Simulation summary

Compound & System & Theory & Remark & Result \\
\hline
slab model of the orthorhombic Pca21 ZrO$_{2}$ (110) surface (free-standing, 10 cation layers) & polar axis [001], no adsorbates & PBEsol on r2SCAN+rVV10 geometries & not checked against measurements & surface formation energy (mean of both faces) 1.5 J/m^2; E$_{rel}$ (reference: bulk monoclinic P21/c) 406.9 meV per cation; bulk energy difference ΔE, parent phase minus monoclinic (P21/c) phase 52.3 meV per cation; abs(E$_{vac}$(top face) − E$_{vac}$(bottom face)) 0.01 eV \\
a free-standing (111) film of 3 cation layers cut from polar orthorhombic (Pca21) HfO2 & polar axis c, 1×2 cell, with 1 × (O²⁻ added on the positive face and O²⁻ taken off on the negative face) per 90 Å² cell & HSE06 on r2SCAN+rVV10 geometries & not checked against measurements & surface formation energy (mean of both faces) 1.3 J/m^2; E$_{rel}$ (reference: bulk monoclinic P21/c) 682.5 meV per cation; bulk energy difference ΔE, parent phase minus monoclinic (P21/c) phase 72.4 meV per cation; total-energy difference from the pristine slab per charge pair introduced at the surfaces (negative = stabilizing) 0.232 eV; ΔE$_{vac}$ (P+ surface minus P− surface) 0.23 eV; Δ(E$_{vac}$ − E$_{VBM}$) relative to the bare film (bulk VBM, mean of the two faces) -0.03 eV \\
slab model of the orthorhombic Pca21 Hf$_{0.5}$Zr$_{0.5}$O$_{2}$ (101) surface (free-standing, 8 cation layers) & c-axis polarization, alternating hafnium and zirconium planes, uptake of 1 NH$_{2}$⁻ per 37 Å² on the positive face and as many H⁺ on the negative face & r2SCAN+rVV10 & not checked against measurements & surface formation energy (mean of both faces, relative to the crystal and free NH3 at 0 K) 1.6 J/m^2; relative energy (references: bulk monoclinic P21/c and free NH$_{3}$, 0 K) 501.2 meV per cation; bulk energy difference ΔE, parent phase minus monoclinic (P21/c) phase 38.7 meV per cation; NH$_{3}$ adsorption energy per pair of charges placed on the faces, relative to the clean slab (negative if exothermic) -2.740 eV \\